Computed values

According to r2SCAN+U, CoMn2TiO6 in R3, no. 146 has a F_vib(50 K) of 67 meV per atom, a F_vib(100 K) of 66 meV per atom, a F_vib(200 K) of 59 meV per atom, a F_vib(298 K) of 45 meV per atom, a F_vib(600 K) of -35 meV per atom and a F_vib(1000 K) of -196 meV per atom. According to r2SCAN+U, InV2O6 in P-1, no. 2 has a F_vib(50 K) of 72 meV per atom, a F_vib(100 K) of 71 meV per atom, a F_vib(200 K) of 63 meV per atom, a F_vib(298 K) of 48 meV per atom, a F_vib(600 K) of -33 meV per atom and a F_vib(1000 K) of -194 meV per atom. At the r2SCAN meta-GGA level, NaSr3PdO6 in R-3c shows a F_vib(50 K) of 52 meV per atom, a F_vib(100 K) of 51 meV per atom, a F_vib(200 K) of 40 meV per atom, a F_vib(298 K) of 20 meV per atom, a F_vib(600 K) of -80 meV per atom and a F_vib(1000 K) of -269 meV per atom. According to r2SCAN meta-GGA, LiScS2 in R-3m, no. 166 has a F_vib(50 K) of 42 meV per atom, a F_vib(100 K) of 40 meV per atom, a F_vib(200 K) of 28 meV per atom, a F_vib(298 K) of 6 meV per atom, a F_vib(600 K) of -102 meV per atom and a F_vib(1000 K) of -304 meV per atom. According to r2SCAN meta-GGA, ordered Mg0.5Hg0.5S in Cm, no. 8 has a F_vib(50 K) of 35 meV per atom, a F_vib(100 K) of 29 meV per atom, a F_vib(200 K) of 8 meV per atom, a F_vib(298 K) of -23 meV per atom, a F_vib(600 K) of -161 meV per atom and a F_vib(1000 K) of -402 meV per atom. At the r2SCAN+rVV10 level, SnSe3 in P21/m shows a F_vib(50 K) of 19 meV per atom, a F_vib(100 K) of 12 meV per atom, a F_vib(200 K) of -18 meV per atom, a F_vib(298 K) of -59 meV per atom, a F_vib(600 K) of -230 meV per atom and a F_vib(1000 K) of -516 meV per atom. At the r2SCAN+rVV10 level, MgMnIn4Se8 in R3m shows a F_vib(50 K) of 25 meV per atom, a F_vib(100 K) of 19 meV per atom, a F_vib(200 K) of -4 meV per atom, a F_vib(298 K) of -39 meV per atom, a F_vib(600 K) of -190 meV per atom and a F_vib(1000 K) of -450 meV per atom. At the r2SCAN meta-GGA level, CdZr4(PO4)6 in R-3, no. 148 shows a F_vib(50 K) of 90 meV per atom, a F_vib(100 K) of 88 meV per atom, a F_vib(200 K) of 80 meV per atom, a F_vib(298 K) of 65 meV per atom, a F_vib(600 K) of -13 meV per atom and a F_vib(1000 K) of -167 meV per atom. According to r2SCAN meta-GGA, CaRhF6 in P312 has a F_vib(50 K) of 51 meV per atom, a F_vib(100 K) of 48 meV per atom, a F_vib(200 K) of 34 meV per atom, a F_vib(298 K) of 11 meV per atom, a F_vib(600 K) of -98 meV per atom and a F_vib(1000 K) of -299 meV per atom. According to r2SCAN+rVV10, AgMn2InTe4 in I-42m, no. 121 has a F_vib(50 K) of 20 meV per atom, a F_vib(100 K) of 12 meV per atom, a F_vib(200 K) of -18 meV per atom, a F_vib(298 K) of -59 meV per atom, a F_vib(600 K) of -229 meV per atom and a F_vib(1000 K) of -515 meV per atom. At the r2SCAN meta-GGA level, TiTa2C3 in Immm, no. 71 shows a F_vib(50 K) of 74 meV per atom, a F_vib(100 K) of 72 meV per atom, a F_vib(200 K) of 64 meV per atom, a F_vib(298 K) of 48 meV per atom, a F_vib(600 K) of -32 meV per atom and a F_vib(1000 K) of -194 meV per atom. At the r2SCAN+rVV10 level, K8Bi2Se in Immm, no. 71 shows a F_vib(50 K) of 14 meV per atom, a F_vib(100 K) of 4 meV per atom, a F_vib(200 K) of -31 meV per atom, a F_vib(298 K) of -77 meV per atom, a F_vib(600 K) of -264 meV per atom and a F_vib(1000 K) of -573 meV per atom.